DFT results

Task: estimate the r²SCAN result for the (210) surface of SrAl₄O₇ (strontium dialuminate) [Pmn2₁] (terminated by O over Al, from the bulk band edges).
Answer: EA 4.33 eV

Task: estimate the r²SCAN result for the (011̄5) surface of delafossite SmCuO₂ (terminated by a half layer of Cu over SmO₂, from the bulk band edges) (remark: 4f levels left out).
Answer: EA 1.68 eV

Task: estimate the r²SCAN result for the (101) surface of Zn2SnSiAs4 [I-42m] (ending in half a plane of Sn over As, from the bulk band edges).
Answer: EA 4.31 eV

Q: What does HSE06 give for the (110) surface of Cu2MgGeSe4 [I-42m] (ending in Se over 2 Cu, from the bulk band edges)?
A: The EA is 5.05 eV.

Q: What does r²SCAN give for the (010) surface of RbNTeO₃F₄ [P1̄] (terminated by F over F and O, from the bulk band edges)?
A: The EA is 3.47 eV.

Task: estimate the HSE06 result for the (011̄2) surface of BaNi₄O₈ [R3̄m] (terminated by 2 O over BaNi₂, from the bulk band edges).
Answer: EA 3.75 eV

Task: estimate the r2SCAN+rVV10 result for the (100) surface of In7AlP8 [F-43m] (ending in half a plane of In over 4 P, from the bulk band edges).
Answer: EA 3.61 eV

Task: estimate the r²SCAN result for the (110) surface of Cu₂BeSnSe₄ [I4̄] (terminated by Se over CuBe, from the bulk band edges).
Answer: EA 5.09 eV